Calculated properties

Formula, Symmetry, System, Theory, Remark, Highest zone-center phonon frequency [cm-1]
Ru2RhNi2Pt5, R-3m, -, SevenNet-l3i5 (machine-learned potential), without LO-TO splitting, 217
TiNi2Al, P4/mmm, -, hybrid DFT (HSE06), without LO-TO splitting, 343
Sr2YFeO6, Fm-3m, -, MACE-MPA-0+D3(BJ) (machine-learned potential), without LO-TO splitting, 665
MnFe3B4, Pmm2, -, PET-OMat-S (machine-learned potential), without LO-TO splitting, 742
In2TeSe, P-6m2, -, BLYP+D3(BJ), without LO-TO splitting, 214
C22H12N2O2S, P-1, at 1.5 GPa, r2SCAN+D3(BJ), without LO-TO splitting, 3276
HfTaV2Ge2, P4mm, -, PET-OMAD-S (machine-learned potential), without LO-TO splitting, 309
CsKMoBr6, F-43m, -, PET-OMat-S (machine-learned potential), without LO-TO splitting, 223
C32H16O6, P2_1/c, at 2 GPa, r2SCAN+D3(BJ), without LO-TO splitting, 3244
Ce2Co2TiGeH2, P4mm, -, SevenNet-l3i5 (machine-learned potential), without LO-TO splitting, 824
In5AgCu, I4mm, -, DFT-PBEsol, without LO-TO splitting, 131
C8H18N2O4, C2/m, at 2 GPa, HSE06+D3(BJ), without LO-TO splitting, 3190